First-principles data

1. ordered Cs0.5KRb0.5AuP (space group #6), -1% biaxial strain in the (001) plane: r2SCAN+D3(BJ) energy relative to the unstrained structure 0.477 meV atom⁻¹, average of the two in-plane principal stresses (tension taken as positive) -0.263 GPa
2. Rb2PbCd2Te4 (space group C2/m): r2SCAN+rVV10 direction-averaged hole mass mh (harmonic mean) 0.653 m_0
3. CdAlPSe (space group #160), on the lattice of ZnAlPSe: r²SCAN (remark: without LO-TO splitting) ω_max(Γ) 469 1/cm
4. Sr2Ca2Bi2S (space group #139): HSE06 E_form -1.4 eV/atom
5. GeSi11 (space group P3m1): TPSS theoretical energy gap 0.4 eV
6. LaAs2P (space group Pm): r²SCAN lattice parameter a 4.236 Å, cell parameter along the b axis 4.034 Å, cell length c 5.923 Å, density 5.583 g/cm³, mean nearest-neighbour (NN) spacing 2.528 Å, conventional-cell β 110.0 deg
7. Fe2AlB2 (space group Cmmm): MACE-MPA-0 (machine-learned potential) frequency of the lowest Γ-point optical mode (negative values denote imaginary frequencies) 199.7 1/cm
8. TiVSi (space group #129), -1% uniaxial strain along [100]: AM05 V/N 14 Å³ per atom